Calculated properties

Nb2Cu in P21/m by r2SCAN+SOC => calculated band gap 0.0 eV